Simulation summary

## trigonal LaTiBiO6 (space group No. 149)
SevenNet-l3i5 (machine-learned potential) results
elastic stiffness constant C44: 46.37 GPa
Hill-averaged Poisson ratio: 0.338
longitudinal sound velocity vl (polycrystalline): 5.316 km s⁻¹
vt (polycrystal): 2.631 km s⁻¹
elastic Debye temperature θD: 358.6 K

## cubic Li2CdPb (space group No. 225)
PBEsol results
elastic stiffness constant C44: 35.75 GPa
Hill-averaged Poisson ratio: 0.282

## trigonal ordered HgS0.25Se0.75 (space group No. 156)
PBEsol results
elastic stiffness constant C44: 11.99 GPa
Hill-averaged Poisson ratio: 0.377
longitudinal sound velocity vl (polycrystalline): 3.004 km s⁻¹
vt (polycrystal): 1.336 km s⁻¹
elastic Debye temperature θD: 147.9 K

## Hg4STe3 (space group P-4m2)
PBE results
remark: doubtful
elastic stiffness constant C44: 16.44 GPa
Hill-averaged Poisson ratio: 0.358
longitudinal sound velocity vl (polycrystalline): 2.670 km s⁻¹
vt (polycrystal): 1.255 km s⁻¹
elastic Debye temperature θD: 129.6 K

## trigonal Ti3Ta2 (space group No. 156)
PET-OMAD-S (machine-learned potential) results
elastic stiffness constant C44: 24.49 GPa

## rhombohedral LaGdH6 (space group No. 166)
PET-OMat-S (machine-learned potential) results
elastic stiffness constant C44: 30.06 GPa

## rhombohedral Mg2GeSiO6 (space group No. 146)
SevenNet-0 (machine-learned potential) results
elastic stiffness constant C44: 75.53 GPa

## rhombohedral In4GaAl2P7 (space group No. 160)
MACE-MPA-0+D3(BJ) (machine-learned potential) results
elastic stiffness constant C44: 29.84 GPa
Hill-averaged Poisson ratio: 0.313
HV (empirical estimate): 5.277 GPa
longitudinal sound velocity vl (polycrystalline): 5.624 km s⁻¹
vt (polycrystal): 2.936 km s⁻¹
elastic Debye temperature θD: 341.9 K

## trigonal ordered Cd0.875Zn0.125Se (space group No. 156)
PET-OMat-S (machine-learned potential) results
elastic stiffness constant C44: 14.37 GPa
Hill-averaged Poisson ratio: 0.344
longitudinal sound velocity vl (polycrystalline): 3.554 km s⁻¹
vt (polycrystal): 1.736 km s⁻¹
elastic Debye temperature θD: 188.7 K

## tetragonal SrAgSCl (space group No. 129)
SevenNet-0 (machine-learned potential) results
elastic stiffness constant C44: 4.05 GPa
Hill-averaged Poisson ratio: 0.403
longitudinal sound velocity vl (polycrystalline): 3.260 km s⁻¹
vt (polycrystal): 1.313 km s⁻¹
elastic Debye temperature θD: 154.5 K

## rhombohedral Hf3Zr2Si4N (space group No. 160)
SevenNet-l3i5 (machine-learned potential) results
remark: doubtful: it relaxed to a cell whose proportions differ from the given one's by over 8%
elastic stiffness constant C44: 94.57 GPa
Hill-averaged Poisson ratio: 0.354
longitudinal sound velocity vl (polycrystalline): 5.259 km s⁻¹
vt (polycrystal): 2.501 km s⁻¹
elastic Debye temperature θD: 322.5 K

## tetragonal B12PbSn (space group No. 123)
PET-MAD-S 1.6 (machine-learned potential) results
elastic stiffness constant C44: 45.43 GPa
Hill-averaged Poisson ratio: 0.284
longitudinal sound velocity vl (polycrystalline): 7.142 km s⁻¹
vt (polycrystal): 3.925 km s⁻¹
elastic Debye temperature θD: 597.6 K

## trigonal ordered Ga0.5Al0.5P (space group No. 156)
GFN1-xTB (tight binding) results
elastic stiffness constant C44: 30.30 GPa
Hill-averaged Poisson ratio: 0.270
HV (empirical estimate): 5.649 GPa
longitudinal sound velocity vl (polycrystalline): 6.284 km s⁻¹
vt (polycrystal): 3.529 km s⁻¹
elastic Debye temperature θD: 417.7 K

## hexagonal InBi (space group No. 186)
PBE results
elastic stiffness constant C44: 11.22 GPa
Hill-averaged Poisson ratio: 0.306
longitudinal sound velocity vl (polycrystalline): 2.694 km s⁻¹
vt (polycrystal): 1.425 km s⁻¹
elastic Debye temperature θD: 138.4 K
expt.: InBi (B10 tetragonal, P4/nmm): Debye temperature 140 K (calorimetric, low-temperature limit)

## rhombohedral CdZn2Ga2O6 (space group No. 160)
MACE-MPA-0+D3(BJ) (machine-learned potential) results
elastic stiffness constant C44: 25.59 GPa
Hill-averaged Poisson ratio: 0.395
longitudinal sound velocity vl (polycrystalline): 5.628 km s⁻¹
vt (polycrystal): 2.341 km s⁻¹
elastic Debye temperature θD: 344.2 K

## hexagonal Mg10InPb (space group No. 189)
PET-OMat-S (machine-learned potential) results
elastic stiffness constant C44: 10.80 GPa

## L10 FePd
MACE-MPA-0 (machine-learned potential) results
elastic stiffness constant C44: 96.05 GPa

## tetragonal HfCrN2 (space group No. 123)
SevenNet-l3i5 (machine-learned potential) results
elastic stiffness constant C44: 46.69 GPa
Hill-averaged Poisson ratio: 0.360
longitudinal sound velocity vl (polycrystalline): 5.784 km s⁻¹
vt (polycrystal): 2.702 km s⁻¹
elastic Debye temperature θD: 412.5 K

## trigonal GaAlBP3 (space group No. 156)
PET-MAD-S 1.6 (machine-learned potential) results
elastic stiffness constant C44: 54.62 GPa

## Sr2MnVO6 (space group P4/mmm)
SevenNet-l3i5 (machine-learned potential) results
elastic stiffness constant C44: 75.28 GPa

## rhombohedral PbB2GeO6 (space group No. 148)
SevenNet-0 (machine-learned potential) results
elastic stiffness constant C44: 35.86 GPa
Hill-averaged Poisson ratio: 0.314
longitudinal sound velocity vl (polycrystalline): 5.604 km s⁻¹
vt (polycrystal): 2.917 km s⁻¹
elastic Debye temperature θD: 431.7 K

## tetragonal InBP2 (space group No. 115)
PET-OMAD-S (machine-learned potential) results
elastic stiffness constant C44: 76.94 GPa
Hill-averaged Poisson ratio: 0.267
HV (empirical estimate): 8.319 GPa
longitudinal sound velocity vl (polycrystalline): 6.247 km s⁻¹
vt (polycrystal): 3.522 km s⁻¹
elastic Debye temperature θD: 449.0 K

## PbCdSeTe (space group R3m)
PET-OMat-S (machine-learned potential) results
elastic stiffness constant C44: 15.36 GPa

## tsumoite (BiTe)
GFN1-xTB (tight binding) results
elastic stiffness constant C44: 57.87 GPa
Hill-averaged Poisson ratio: 0.334

## SnSi6C4Ge3 (space group R3m)
MACE-MPA-0 (machine-learned potential) results
elastic stiffness constant C44: 1.73 GPa

## HfTiN2 (space group P4/mmm)
PET-MAD-S 1.6 (machine-learned potential) results
elastic stiffness constant C44: 98.73 GPa
Hill-averaged Poisson ratio: 0.252
longitudinal sound velocity vl (polycrystalline): 6.545 km s⁻¹
vt (polycrystal): 3.769 km s⁻¹
elastic Debye temperature θD: 565.4 K

## rhombohedral ScInO3 (space group No. 161)
MACE-MPA-0 (machine-learned potential) results
elastic stiffness constant C44: 70.87 GPa
Hill-averaged Poisson ratio: 0.308
longitudinal sound velocity vl (polycrystalline): 6.856 km s⁻¹
vt (polycrystal): 3.614 km s⁻¹
elastic Debye temperature θD: 516.6 K

## Sc5VN6 (space group P-3m1)
PET-OMat-S (machine-learned potential) results
elastic stiffness constant C44: 155.2 GPa
Hill-averaged Poisson ratio: 0.188
longitudinal sound velocity vl (polycrystalline): 9.497 km s⁻¹
vt (polycrystal): 5.886 km s⁻¹
elastic Debye temperature θD: 868.9 K

## hexagonal ScReC2 (space group No. 194)
PET-OMat-S (machine-learned potential) results
elastic stiffness constant C44: 178.9 GPa
Hill-averaged Poisson ratio: 0.237
longitudinal sound velocity vl (polycrystalline): 7.064 km s⁻¹
vt (polycrystal): 4.148 km s⁻¹
elastic Debye temperature θD: 618.3 K

## Ga7P6As (space group R3m)
PET-MAD-S 1.6 (machine-learned potential) results
elastic stiffness constant C44: 42.57 GPa
Hill-averaged Poisson ratio: 0.238
HV (empirical estimate): 7.271 GPa
longitudinal sound velocity vl (polycrystalline): 5.693 km s⁻¹
vt (polycrystal): 3.339 km s⁻¹
elastic Debye temperature θD: 402.3 K

## tetragonal NaLiFe2Sb2 (space group No. 99)
MACE-MPA-0 (machine-learned potential) results
elastic stiffness constant C44: 8.09 GPa

## tetragonal Na4HgTl3 (space group No. 115)
PET-OMAD-S (machine-learned potential) results
elastic stiffness constant C44: 18.66 GPa